Calculated properties

We ran RPA@r2SCAN on Au2InSn [P-6m2] (1 + 1 superlattice) and found that its enthalpy of formation is -0.18 eV atom⁻¹. When InO3Y [P6_3/mmc, no. 194] is calculated with DFT-PBEsol, the enthalpy of formation is -2.61 eV atom⁻¹. When LuNi4Sb2Y [P-3m1, no. 164] (2 + 2 superlattice) is calculated with DFT-PBEsol, the enthalpy of formation is -0.62 eV atom⁻¹. We ran DFT-PBEsol on chalcopyrite AgAlS2 [I-42d, no. 122] and found that its enthalpy of formation is -0.76 eV atom⁻¹.